DFT results

compound, case, theory, remark, result
gas-phase reaction Hf(CH3O)3Cp + SiH(OSiH3)3 → Hf(Si(OSiH3)3)(CH3O)3 + CpH, second reactant: a molecular model of a hydride; surface modeled: silica, transition-state theory with Eckart tunneling on r2SCAN-D4//ωB97X-D3(BJ), "not checked against measurements; another of the model's groups binds in the highest saddle, which may lie too low", "log10 of the rate constant in cm³ molecule⁻¹ s⁻¹ (100 °C, high-pressure limit) -49.3; log10 of the rate constant in cm³ molecule⁻¹ s⁻¹ (200 °C, high-pressure limit) -42.4; log10 of the rate constant in cm³ molecule⁻¹ s⁻¹ (300 °C, high-pressure limit) -37.9; log10 of the rate constant in cm³ molecule⁻¹ s⁻¹ (400 °C, high-pressure limit) -34.6"
gas-phase oxidative addition TaHCp2 + HF → TaH2Cp2F, -, transition-state theory with Eckart tunneling on ωB97M-V//ωB97X-D3(BJ), "this method missed its lab check on rates; needs a change of spin, so may be far slower; overstated, as the saddle lies below the reactants; may be far slower at low pressure; a path in another spin may be far faster; strong spin-orbit coupling is left out", "log10 of the rate constant in cm³ molecule⁻¹ s⁻¹ (100 °C, singlet path, high-pressure limit) -12.4; log10 of the rate constant in cm³ molecule⁻¹ s⁻¹ (200 °C, singlet path, high-pressure limit) -12.7; log10 of the rate constant in cm³ molecule⁻¹ s⁻¹ (300 °C, singlet path, high-pressure limit) -12.8; log10 of the rate constant in cm³ molecule⁻¹ s⁻¹ (400 °C, singlet path, high-pressure limit) -12.9"
gas-phase reaction MoH2Cp2 + Si(OCH3)(OSiH3)3 → MoH(CH3O)Cp2 + SiH(OSiH3)3, second reactant: a molecular model of a methoxy group; surface modeled: silica, transition-state theory with Eckart tunneling on PW6B95-D3(BJ)//ωB97X-D3(BJ), not checked against measurements, "log10 of the rate constant in cm³ molecule⁻¹ s⁻¹ (100 °C, high-pressure limit) -41.3; log10 of the rate constant in cm³ molecule⁻¹ s⁻¹ (200 °C, high-pressure limit) -36.3; log10 of the rate constant in cm³ molecule⁻¹ s⁻¹ (300 °C, high-pressure limit) -33.0; log10 of the rate constant in cm³ molecule⁻¹ s⁻¹ (400 °C, high-pressure limit) -30.6"
the gas-phase protolysis Sn(OH)Cl3 + H2O → Sn(OH)2Cl2 + HCl, -, transition-state theory with Eckart tunneling on PW6B95-D3(BJ)//ωB97X-D3(BJ), the same calculation in ωB97M-V missed its lab check on rates, "log10 of the rate constant in cm³ molecule⁻¹ s⁻¹ (100 °C, high-pressure limit) -21.8; log10 of the rate constant in cm³ molecule⁻¹ s⁻¹ (200 °C, high-pressure limit) -20.1; log10 of the rate constant in cm³ molecule⁻¹ s⁻¹ (300 °C, high-pressure limit) -19.0; log10 of the rate constant in cm³ molecule⁻¹ s⁻¹ (400 °C, high-pressure limit) -18.2"